First-principles data

Calculations on a pair made of Al-site Hf and Al-site Mg in w-aluminum nitride (net charge 0 e) with DFT-r2SCAN yield a Bader charge of one Al atom 3.7 Å from the defect center of 2.40 e, a q<sub>Bader</sub>(Al) averaged over 2 atoms 4.1 Å from the defect center of 2.40 e, a Bader charge of one N atom 4.3 Å from the defect center of -2.40 e and a q<sub>Bader</sub>(Al) averaged over 2 atoms 4.3 Å from the defect center of 2.40 e. With r2SCAN on r2SCAN+rVV10 geometries, we obtain for a surface Al atom (bonded to 3 O and F, and to F of the adsorbate; 3.2 Å below the adsorbate-free surface's top heavy atom) beside reacted F2 (split into 2 × F (on Al)) on amorphous Al<sub>2</sub>O<sub>3</sub> with a surface fluorine density of 7.2 nm⁻² (areal coverage of 0.90 per square nanometer) (remark: one small patch, and a learned potential made the glass; the surface is metastable, as it has a lower form; other products may be lower) a Bader atomic charge q(Al) in the electronic ground state of 2.52 e and an Al Bader charge (core-hole state, incl. hole charge) of 3.04 e. With r2SCAN on r2SCAN+rVV10 geometries, we obtain for an Al atom (bonded to 2 C and Cl, and to O of the surface) of intact adsorbed [AlMe2Cl]2 on α-cristobalite SiO2(101) with 4.9 single silanols per nm² (coverage 0.61 per nm²) (remark: partly dissociated, with a bond stretched by over 18%) a Bader atomic charge q(Al) in the electronic ground state of 2.33 e, an Al Bader charge (core-hole state, incl. hole charge) of 2.43 e and an increase in the adsorbate's Bader electron population with the core hole (an overestimate of the charge transfer) of 0.12. With DFT-r2SCAN, we obtain for a pair made of B-site Al and B-site C in h-boron nitride (at the measured lattice, charge +1, atom: Al with 4 N at 1.74 to 2.04 Å, part of the defect) a ground-state q<sub>Bader</sub>(Al) of 2.41 e. With r2SCAN on r2SCAN+rVV10 geometries, we obtain for a surface Al atom (bonded to 3 Al, and to 2 Cl and W of the adsorbate; 1.4 Å above the adsorbate-free surface's top heavy atom; one of 2 alike) beside the adsorbed product of the step WCl4* → WCl3* + Cl* (earlier: WCl5 dissociates at its bond to Cl) on bare Al(111) surface (areal coverage of 0.91 per square nanometer) (remark: the product may have lower forms) a Bader atomic charge q(Al) in the electronic ground state of 1.50 e, an Al Bader charge (core-hole state, incl. hole charge) of 0.21 e and a spread of initial-state Al 2p3/2 binding-energy shifts over like sites (maximum minus minimum) of 0.07 eV. With DFT-r2SCAN, we obtain for an added Al atom in trigonal Ta<sub>2</sub>N (ditantalum nitride) (space group P-31m, No. 162) (having replaced one N by kick-out, that N pushed off its site) a net Bader charge of aluminum of 0.72 e, a μ(Al) of 0 Bohr magnetons, a V<sub>rel</sub> of 18.3 Å³, a nearest Al–Ta separation of 2.37 angstrom and a nearest Al–N separation of 2.72 angstrom. With DFT-r2SCAN, we obtain for an Al atom (bonded to 4 O at 1.75 to 1.85 Å; 3.4 Å into the amorphous Al2O3 from the electrode's outer plane) in a stack of amorphous Al<sub>2</sub>O<sub>3</sub> layer between (001)-oriented TaN electrodes (remark: one small model of the interface; the stack has a lower, rebuilt form) a net atomic charge of Al from Bader analysis of the ground state of 2.58 e and an electron accumulation on the atom upon its core ionization, counted over bands within approx. 1 eV of the Fermi level of 0.12. With DFT-r2SCAN, we obtain for an added Al atom (bonded to 3 O at 1.79 to 1.87 Å; 3.2 Å into the monoclinic HfO2(001) from the electrode's outer plane) at Al on Hf's site (3.2 Å into the monoclinic HfO2(001) from the electrode's outer plane) in a stack of monoclinic HfO<sub>2</sub>(001) slab confined between the (001) faces of two TaN electrodes (remark: one small model of the interface; the stack has a lower, rebuilt form; includes a wider rearrangement of the stack; atoms move off their sites) a net atomic charge of Al from Bader analysis of the ground state of 1.74 e and an electron accumulation on the atom upon its core ionization, counted over bands within approx. 1 eV of the Fermi level of 0.02. With DFT-r2SCAN, we obtain for cleavage along a (10-10) plane doped with Al at Ta sites in hexagonal TaN (tantalum nitride) (space group P-6m2, No. 187) (WC-type structure, 2.95 Al per nm² or 1 per 4 primitive cells of the plane, neutral cell, cut between atomic planes 1.70 Å apart, with N outermost on one side and Ta on the other, with Al in the crystal before cleaving) (remark: r2SCAN probably overstates the clean faces' magnetism) a net Bader charge of aluminum of 2.29 e, a nearest Al–N separation of 2.203 angstrom and an out-of-plane expansion at the sheet of -0.03 angstrom. With DFT-r2SCAN, we obtain for Al-site Cu in zinc blende aluminum arsenide (space group F-43m, No. 216) (charge -2, atom: Al with 4 As at 2.41 to 2.48 Å, 4.0 Å from the defect) a ground-state q<sub>Bader</sub>(Al) of 2.00 e and a defect-induced change in the Bader charge on aluminum of -0.02 e. Calculations on an Al atom (in a molecule with no bond to the surface; bonded to 3 C) of intact adsorbed AlEt3 on Ru(0001), with a full layer of H in fcc hollows (coverage 0.99 per nm²) with r2SCAN on r2SCAN+rVV10 geometries (remark: a charge-transfer final state, so the main line may lie higher) yield an Al Bader charge (core-hole state, incl. hole charge) of 2.04 e and an increase in the adsorbate's Bader electron population with the core hole (an overestimate of the charge transfer) of 0.49. With DFT-r2SCAN, we obtain for Ni-site Al in cubic Ni<sub>3</sub>Si (trinickel silicide) (space group Pm-3m, No. 221) a net Bader charge of aluminum of 2.21 e, a μ(Al) of 0 Bohr magnetons, a V<sub>rel</sub> of 3.4 Å³, a nearest Al–Ni separation of 2.42 angstrom and a nearest Al–Si separation of 2.59 angstrom.